compound	symmetry	case	functional	remark	result	measured
ZnCu2SnTe3Se	Cm, #8	-	r2SCAN meta-GGA	-	mass per unit volume 5.897 g/cm3; mean NN distance 2.513 angstrom; a-axis lattice constant 8.488 angstrom; unit-cell edge length b 8.530 angstrom; c-axis lattice parameter 7.352 angstrom; conventional unit cell angle β 125.1 °	-
Sc2C	I41/amd	-	r2SCAN meta-GGA	-	mass per unit volume 3.242 g/cm3; mean NN distance 2.264 angstrom; a-axis lattice constant 4.641 angstrom; c-axis lattice parameter 9.697 angstrom; mean bond length between the C site and its 6 nearest neighbours 2.305 angstrom	-
K2IBr3	C2/m, #12	-	DFT (PBEsol)	-	mass per unit volume 3.004 g/cm3; mean NN distance 2.980 angstrom; a-axis lattice constant 8.655 angstrom; unit-cell edge length b 4.864 angstrom; c-axis lattice parameter 12.44 angstrom; conventional unit cell angle β 110.1 °	-
LaRu2GeAs	I4mm, #107	-	r2SCAN meta-GGA	-	mass per unit volume 8.664 g/cm3; mean NN distance 2.609 angstrom; a-axis lattice constant 4.260 angstrom; c-axis lattice parameter 10.32 angstrom; mean bond length between the La site and its 22 nearest neighbours 3.541 angstrom	-
CaZn2Ga2N4	Cm	-	r2SCAN meta-GGA	-	mass per unit volume 5.547 g/cm3; mean NN distance 2.010 angstrom; a-axis lattice constant 11.39 angstrom; unit-cell edge length b 3.235 angstrom; c-axis lattice parameter 8.134 angstrom; conventional unit cell angle β 133.0 °	-
Hf4ZnInN2	P-6m2, #187	-	r2SCAN meta-GGA	-	mass per unit volume 11.88 g/cm3; mean NN distance 2.423 angstrom; a-axis lattice constant 3.234 angstrom; c-axis lattice parameter 14.24 angstrom; mean bond length between the Hf site and its 3 nearest neighbours 2.240 angstrom	-
Ni5Pb	R32, #155	-	DFT (PBEsol)	-	mass per unit volume 11.32 g/cm3; mean NN distance 2.521 angstrom; a-axis lattice constant 4.471 angstrom; c-axis lattice parameter 12.72 angstrom; mean bond length between the Ni site and its 12 nearest neighbours 2.586 angstrom	-
HfNb2TaC4	P2/m, #10	-	r2SCAN meta-GGA	-	mass per unit volume 10.72 g/cm3; mean NN distance 2.247 angstrom; a-axis lattice constant 5.525 angstrom; unit-cell edge length b 3.187 angstrom; c-axis lattice parameter 5.531 angstrom; conventional unit cell angle β 109.4 °	-
Sn5GeC4	Imm2, #44	-	r2SCAN meta-GGA	-	mass per unit volume 6.552 g/cm3; mean NN distance 2.192 angstrom; a-axis lattice constant 3.684 angstrom; unit-cell edge length b 18.45 angstrom; c-axis lattice parameter 5.328 angstrom; mean interatomic distance between carbon and its 4 nearest neighbouring atoms 2.209 angstrom	-
Ag2HgSiTe4	I-42m	-	r2SCAN meta-GGA	-	mass per unit volume 6.277 g/cm3; mean NN distance 2.643 angstrom; a-axis lattice constant 6.325 angstrom; c-axis lattice parameter 12.63 angstrom; mean interatomic distance between silver and its 4 nearest neighbouring atoms 2.767 angstrom	-
Pd2Ga2Al	P-3m1, #164	-	r2SCAN meta-GGA	-	mass per unit volume 7.864 g/cm3; mean NN distance 2.534 angstrom; a-axis lattice constant 4.233 angstrom; c-axis lattice parameter 5.162 angstrom; mean bond length between the Pd site and its 11 nearest neighbours 2.687 angstrom	-
NiSi	I41/amd, #141	-	DFT (PBEsol)	-	mass per unit volume 6.535 g/cm3; mean NN distance 2.436 angstrom; a-axis lattice constant 3.445 angstrom; c-axis lattice parameter 7.433 angstrom; mean bond length between the Si site and its 12 nearest neighbours 2.501 angstrom	NiSi (Pnma): density 5.93 g/cm³
Ba6Te2S3Se	C2, #5	-	r2SCAN meta-GGA	-	mass per unit volume 4.654 g/cm3; mean NN distance 3.236 angstrom; a-axis lattice constant 8.191 angstrom; unit-cell edge length b 14.20 angstrom; c-axis lattice parameter 8.149 angstrom; conventional unit cell angle β 109.2 °	-
CsLi2F3	Immm, #71	-	r2SCAN meta-GGA	-	mass per unit volume 4.199 g/cm3; mean NN distance 2.128 angstrom; a-axis lattice constant 4.008 angstrom; unit-cell edge length b 4.010 angstrom; c-axis lattice parameter 10.03 angstrom; mean bond length between the Li site and its 5 nearest neighbours 2.055 angstrom	-
ZrTe2	P21/m, #11	-	r2SCAN meta-GGA	-	mass per unit volume 6.446 g/cm3; mean NN distance 2.943 angstrom; a-axis lattice constant 5.839 angstrom; unit-cell edge length b 4.228 angstrom; c-axis lattice parameter 7.596 angstrom; conventional unit cell angle β 107.9 °	ZrTe2 (P-3m1): density 6.38 g/cm³
WSe3	Pm-3m, #221	biaxially strained by +1.6% in the (001) plane	r2SCAN meta-GGA	-	mass per unit volume 5.737 g/cm3; mean NN distance 2.468 angstrom; distance from W to its farthest first-shell neighbor 2.499 angstrom	-
ScMo2B6	P6/mmm, #191	-	r2SCAN meta-GGA	-	mass per unit volume 6.221 g/cm3; mean NN distance 1.978 angstrom; a-axis lattice constant 5.318 angstrom; c-axis lattice parameter 3.288 angstrom; mean bond length between the Mo site and its 12 nearest neighbours 2.415 angstrom	-
BeMg3Se4	R3m	-	HSE06 hybrid DFT	-	mass per unit volume 3.445 g/cm3; mean NN distance 2.440 angstrom; a-axis lattice constant 4.055 angstrom; c-axis lattice parameter 40.40 angstrom; mean bond length between the Mg site and its 4 nearest neighbours 2.542 angstrom	-
MgPb3SeSTe2	Pm	-	r2SCAN meta-GGA	-	mass per unit volume 6.442 g/cm3; mean NN distance 2.782 angstrom; a-axis lattice constant 7.416 angstrom; unit-cell edge length b 4.523 angstrom; c-axis lattice parameter 7.823 angstrom; conventional unit cell angle β 96.19 °	-
LaCuOS	Cmme, #67	-	r2SCAN meta-GGA	-	mass per unit volume 5.707 g/cm3; mean NN distance 2.272 angstrom; a-axis lattice constant 5.700 angstrom; unit-cell edge length b 5.734 angstrom; c-axis lattice parameter 8.919 angstrom; mean bond length between the Cu site and its 2 nearest neighbours 2.172 angstrom	LaCuOS (P4/nmm): density 6.14 g/cm³ (measured density)
VAlO2	R-3m, #166	-	r2SCAN meta-GGA	doubtful: the cells may be in different spin or electronic states, so their differences needn't come from the stated change	mass per unit volume 4.376 g/cm3; a-axis lattice constant 2.794 angstrom; c-axis lattice parameter 18.51 angstrom	-
AlGa3N2Sb2	P3m1, #156	-	r2SCAN meta-GGA	-	mass per unit volume 5.533 g/cm3; mean NN distance 2.246 angstrom; a-axis lattice constant 3.144 angstrom; c-axis lattice parameter 17.79 angstrom; mean bond length between the Sb site and its 4 nearest neighbours 3.043 angstrom	-
AlIn2Ga2As5	Cm, #8	-	r2SCAN meta-GGA	-	mass per unit volume 5.135 g/cm3; mean NN distance 2.492 angstrom; a-axis lattice constant 21.44 angstrom; unit-cell edge length b 4.125 angstrom; c-axis lattice parameter 5.858 angstrom; conventional unit cell angle β 105.8 °	-
RaCd2Bi2	P-3m1, #164	-	r2SCAN meta-GGA	-	mass per unit volume 7.963 g/cm3; mean NN distance 3.132 angstrom; a-axis lattice constant 4.973 angstrom; c-axis lattice parameter 8.460 angstrom; mean bond length between the Bi site and its 4 nearest neighbours 3.012 angstrom	-